crystal	space group	system	functional	remark	WF [eV]
TaRuCoGa (1 1 0) surface	#216	8.5 Å film	HSE06 hybrid DFT	doubtful	4.43